According to HSE06 ΔSCF on r²SCAN geometries, the O atom (of those within 4 Å) whose 1s level changes most at an O vacancy holding two H (charge 0) in amorphous In-Ga-Zn-O (In:Ga:Zn = 2:3:1) (remark: not checked against measurements; a learned potential made the glass; some sites include a lasting rearrangement of the glass) has an average O 1s chemical shift from the mean oxygen binding energy in the defect-free film (8 sites) of -0.15 eV, an O 1s core-level binding energy shift relative to the O average in the defect-free film (minimum over 8 sites) of -1.16 eV, an O 1s core-level binding energy shift relative to the O average in the defect-free film (maximum over 8 sites) of 0.30 eV and an intersite spread in the chemical shift of the O 1s photoelectron binding energy (1σ, 8 sites) of 0.46 eV.
At the LAK ΔSCF on r²SCAN geometries level, an O atom (neighbours In at 2.19 Å (which has 6 O), In at 2.20 Å (5 O), In at 2.25 Å (6 O), In at 2.30 Å (6 O); 2.02 Å from the defect) at an O vacancy (charge +2; the missing O was bonded to 2 In and 2 Ga; nearest metals Ga at 2.3 Å, Ga at 2.3 Å, In at 2.4 Å, In at 2.4 Å and In at 3.6 Å) in amorphous In-Ga-O with In:Ga = 2:1 (remark: not checked against measurements; a learned potential made the glass; without the cell's charged background, about 0.2 eV higher per unit of positive charge) shows a ΔBE(O 1s) relative to the O mean in the defect-free film of -0.01 eV.
At the r²SCAN ΔSCF level, a vacancy–Ba defect pair (VO–BaHf) in m-HfO2 (charge 0, on the O site with 3 Hf at 2.04 to 2.14 Å, atom: O with 2 Hf at 1.95 to 2.05 Å and 1 Ba at 2.38 Å, 2.4 Å from the defect) (remark: such values missed their lab check) shows an O 1s binding energy shift with respect to the corresponding site in the pristine bulk of -0.76 eV, an O 1s core-level binding energy shift relative to the average over O sites in the perfect crystal of -1.00 eV, an O 1s initial-state CLS vs. the equivalent site in defect-free bulk of -0.74 eV and a final-state contribution to the O 1s core-level shift relative to the same site in the perfect crystal of -0.02 eV.
According to r²SCAN ΔSCF on r²SCAN+rVV10 geometries, an O atom (in C3H9O4Si; bonded to O and Si) of the adsorbed product of the step O-SiMe2(OMe)* + O3 → O-SiMe(OMe)(OOOMe)* (earlier: SiMe2(OMe)2 binds at O-H and loses OMe as MeOH) on α-cristobalite SiO2(101) with 4.9 Q³ silanols/nm² (adsorbed at an areal density of 0.61/nm²) (remark: not checked against measurements; the product may have lower forms; less sure, as electrons probably drifted into a level that the hole pulls down) has an O 1s core-electron binding energy shift (ΔCEBE) relative to O bound to O in an isolated O3 molecule of -2.87 eV and a final-state contribution to the O 1s core-level shift relative to O bonded to O in gas-phase O3 of -1.67 eV.
According to LAK ΔSCF on r²SCAN geometries, an O atom (neighbours Ga at 1.82 Å (which has 4 O), Ga at 1.95 Å (5 O), Ga at 1.96 Å (4 O); 3.38 Å from the defect) at an O vacancy holding one H (charge -1; as H on metal; the missing O was bonded to 2 Ga and 1 Zn; nearest metals Ga at 1.6 Å, Ga at 1.6 Å, Zn at 2.3 Å, Ga at 2.9 Å and Ga at 3.1 Å) in amorphous Ga-Zn-O with Ga:Zn = 5:1 (remark: not checked against measurements; a learned potential made the glass; metals trap two of the electrons; without the cell's charged background, about 0.2 eV higher per unit of positive charge) has a ΔBE(O 1s) relative to the O mean in the defect-free film of -0.10 eV.
At the r²SCAN ΔSCF on r²SCAN+rVV10 geometries level, an O atom (in OH; bonded to H, and to 3 La of the surface; donating an H bond to O) of reacted H2O2 (split into 2 × OH (on La)) on clean (0001) surface of hexagonal La2O3 (adsorbed at an areal density of 0.83/nm²) (remark: its lab check passed, but had no case like this; the substrate's O line converged slowly; other products may be lower; a little less sure, as it converged slowly) shows an O 1s core-level shift with respect to the substrate line of 1.99 eV and a screening component of the substrate-referenced oxygen 1s binding-energy shift of 1.07 eV.
According to r²SCAN ΔSCF, an O atom (neighbours Ga at 1.85 Å (which has 4 O), In at 2.16 Å (5 O), In at 2.24 Å (3 O); 3.08 Å from the defect) at an O vacancy (charge 0; the missing O was bonded to 3 In; nearest metals In at 1.6 Å, In at 2.2 Å, In at 2.6 Å, In at 2.8 Å and Ga at 3.0 Å) in amorphous In-Ga-O with In:Ga = 3:1 (remark: not checked against measurements; a learned potential made the glass) has a ΔBE(O 1s) relative to the O mean in the defect-free film of 0.19 eV.
According to HSE06 ΔSCF, an O atom (bonded to 4 Hf at 2.08 to 2.25 Å; 2.6 Å from the defect's centre; 5.1 Å into the monoclinic HfO2 from the interface) at an O vacancy (charge -2; 5.9 Å into the monoclinic HfO2 from the interface) in a stack of monoclinic HfO2(001) on amorphous SiO2 (remark: atoms' shifts narrowly missed their lab check; one small model of the interface) has an O 1s core-level shift relative to the mean binding energy inside the defect-free monoclinic HfO2 of -0.14 eV.
At the LAK ΔSCF on r²SCAN geometries level, an O atom (of a hydroxyl; neighbours Zn at 1.94 Å (which has 4 O), Zn at 2.02 Å (4 O), Zn at 2.12 Å (4 O); H at 0.975 Å; 0.97 Å from the defect) at an O vacancy holding two H (charge +2; as one H on metal and a hydroxyl; the missing O was bonded to 1 Ga and 3 Zn; nearest metals Ga at 1.7 Å, Zn at 2.1 Å, Zn at 2.1 Å, Zn at 2.3 Å and Zn at 3.4 Å) in amorphous Ga-Zn-O with Ga:Zn = 1:5 (remark: a learned potential made the glass; without the cell's charged background, about 0.2 eV higher per unit of positive charge) shows a ΔBE(O 1s) relative to the O mean in the defect-free film of 1.94 eV.
At the r²SCAN ΔSCF on HSE06 geometries level, an O atom (bonded to 1 W at 1.78 Å and 2 Zn at 2.07 to 2.30 Å; bonded to the added W; 5.3 Å into the amorphous InGaZnO4 from the interface) at W on Ga's site with added H (charge +4; 6.7 Å into the amorphous InGaZnO4 from the interface) in a stack of amorphous Al2O3 on amorphous InGaZnO4 (remark: atoms' shifts narrowly missed their lab check; one small model of the interface; includes a wider rearrangement of the stack) shows an O 1s core-electron binding energy shift (ΔCEBE), zeroed at the interior average of the amorphous InGaZnO4 film without the defect of 1.31 eV.
According to HSE06 ΔSCF on r²SCAN geometries, a La–Cl defect pair (LaZr–ClO) in monoclinic ZrO2 (charge +2, on the O site with 3 Zr at 2.05 to 2.16 Å, atom: O with 1 Cl at 1.81 Å, 2 Zr at 2.20 to 2.27 Å and 1 La at 2.43 Å, 1.8 Å from the defect) (remark: such values missed their lab check) has an O 1s binding energy shift with respect to the corresponding site in the pristine bulk of 1.76 eV and an O 1s core-level binding energy shift relative to the average over O sites in the perfect crystal of 1.51 eV.
At the r²SCAN ΔSCF on r²SCAN+rVV10 geometries level, an O atom (in C4H13N2OSn; bonded to H and Sn) of the adsorbed product of the step O-Sn(NMe2)3* + H2O → O-Sn(NMe2)2(OH)* + HNMe2 (earlier: Sn(NMe2)4 binds at O-H and loses NMe2 as HNMe2) on hydroxylated (111) surface of bixbyite-type In2O3 with a bridging OH coverage of 3.4 nm⁻² (adsorbed at an areal density of 0.56/nm²) (remark: not checked against measurements; the product may have lower forms) shows an O 1s BE shift from O with 2 bonded H neighbors in H2O vapor of -4.78 eV, an initial-state component of the O 1s binding energy shift with respect to O coordinated by 2 H atoms in gaseous H2O of -1.75 eV and an O 1s core-level shift minus its initial-state part, relative to O bonded to 2 H in gas-phase H2O of -3.03 eV.